First-principles data

* MnFeAl$_2$ (P4/mmm): DFT (r2SCAN) average volume per atom 13.4 Å^3/atom